Simulation summary

Q: What does r²SCAN+rVV10 give for the reaction SiCl2(g) + H* → SiHCl2* (insertion in a surface bond) at a surface Ge atom on Ge(111) surface with H termination (1.25 nm² surface cell)?
A: The TS distance between the Si and Ge atoms that become bonded is 2.46 angstrom, the TS distance between the Si and H atoms that become bonded is 1.65 angstrom, the TS bond length of the Ge–H bond that is cleaved is 1.92 angstrom and the lower limit of the transition-state imaginary frequency is 348 cm^-1.